{"compound": "aqueous oxidation of the Si-H bond of SiH2(CH3)-H (a cluster model of hydrogen-rich SiC or SiCO) by HO2⁻", "system": "1 M etchant, +3 explicit H2O, multi-step oxidation", "method": "B3LYP-D4/C-PCM", "remark": "this method missed its lab check", "Gibbs energy rise at 25 °C (between the two points that set ωB97M-V's barrier) [kJ/mol]": 87.4}
{"compound": "Si(OH)3-H Si-H oxidation by H2O2 with HCl, aqueous", "system": "stepwise oxidation by 1 molar preassociated etchant with 3 added explicit waters", "method": "B3LYP-D4/C-PCM", "remark": "this method missed its lab check", "Gibbs energy rise at 25 °C (between the two points that set ωB97M-V's barrier) [kJ/mol]": 93.2}